zinc indium tin oxide ZnIn2SnO6 (R3), substitutional Fe on the Sn site by r2SCAN, against HSE06's band edges -> position of the defect's donor level below E_CBM 1.01 eV, acceptor CTL w.r.t. VBM 2.07 eV, depth of the defect's deepest level from the nearer band edge 1.01 eV
MgZnSeS (P3m1), Si on Se's site by r2SCAN, against HSE06's band edges -> position of the defect's donor level below E_CBM 2.04 eV
calciotantite (CaTa4O11), substitutional Mo on the Ta site by r2SCAN, against HSE06's band edges -> position of the defect's donor level below E_CBM 2.06 eV, acceptor CTL w.r.t. VBM 3.71 eV, depth of the defect's deepest level from the nearer band edge 2.06 eV
HgCdTeS (R3m), Cl interstitial by r2SCAN+rVV10, against HSE06's band edges -> position of the defect's donor level below E_CBM 0.09 eV, acceptor CTL w.r.t. VBM 0.22 eV, depth of the defect's deepest level from the nearer band edge 0.09 eV
gallium aluminum phosphide GaAl2P3 (Cc), substitutional S on the P site by a hydrogen-like model (on r2SCAN's band mass) (remark: a hydrogen-like estimate) -> position of the defect's donor level below E_CBM 0.05 eV, depth of the defect's deepest level from the nearer band edge 0.05 eV
tetragonal SrHfO3, Li interstitial by a hydrogen-like model (on r2SCAN's band mass) (remark: a hydrogen-like estimate) -> position of the defect's donor level below E_CBM 0.01 eV, depth of the defect's deepest level from the nearer band edge 0.01 eV
Mg2Ge2As3P (C2), Ga interstitial by r2SCAN, against HSE06's band edges -> position of the defect's donor level below E_CBM 0.60 eV, acceptor CTL w.r.t. VBM 1.18 eV, depth of the defect's deepest level from the nearer band edge 0.60 eV
gallium aluminum phosphide Ga3AlP4 (I-42m), N interstitial by r2SCAN, against HSE06's band edges -> position of the defect's donor level below E_CBM 2.13 eV, acceptor CTL w.r.t. VBM 1.36 eV, depth of the defect's deepest level from the nearer band edge 0.93 eV
magnesium boride MgB7 (Imma), substitutional Cu on the Mg site by r2SCAN, against HSE06's band edges -> position of the defect's donor level below E_CBM 1.56 eV, acceptor CTL w.r.t. VBM 0.98 eV, depth of the defect's deepest level from the nearer band edge 0.98 eV, defect PL peak position 0.89 eV, classical barrier for nonradiative carrier capture 0.67 eV
monoclinic ZrO2 (P21/c), Ca on Zr's site by r2SCAN, against HSE06's band edges -> position of the defect's donor level below E_CBM 4.58 eV, acceptor CTL w.r.t. VBM 1.17 eV, depth of the defect's deepest level from the nearer band edge 1.17 eV, defect PL peak position 2.79 eV, classical barrier for nonradiative carrier capture 1.46 eV
KSi2P3 (C2/c), substitutional Sc on the Si site by r2SCAN, against HSE06's band edges -> position of the defect's donor level below E_CBM 1.02 eV, acceptor CTL w.r.t. VBM 0.66 eV, depth of the defect's deepest level from the nearer band edge 0.66 eV
monoclinic perovskite BiScO3, Li interstitial by r2SCAN, against HSE06's band edges -> position of the defect's donor level below E_CBM 0.42 eV, depth of the defect's deepest level from the nearer band edge 0.42 eV